{"formula": "monoclinic ZrO2", "sg": "P2_1/c, monoclinic", "case": "Ni_Zr, charge -1, spin 1/2, about C1 symmetry, nucleus: Zr with 7 O at 2.05 to 2.30 Å, 3.8 Å from the atom with the most spin", "xc": "r2SCAN on HSE06 geometries", "remark": "hardly checked against measurements for such a metal; the isotropic part lacks core polarization; in a test radical the isotropic part was over 25% off the all-electron value", "axial ⁹¹Zr hyperfine coupling b (A∥ = a + 2b) [MHz]": 0.80}